Simulation summary

Calculations on rutile germanium dioxide ((001) plane strained biaxially by +1.6%, remaining dimensions unchanged) with DFT-LDA yield an energy relative to the unstrained cell of 6.672 meV/atom and a mean in-plane stress, positive in tension of 7.371 GPa. With vdW-DF-cx, we obtain for Sr3ZrSn2O9 (Pmm2) (remark: doubtful) a volume of 13.9 Å³ per atom.